Compound	Symmetry	Case	Theory	Density of states within about 0.4 eV of the Fermi energy [states/eV per atom]
V2W	I4/mmm	Cr_{V}, on 1 of 18 sublattice sites	HSEsol	0.916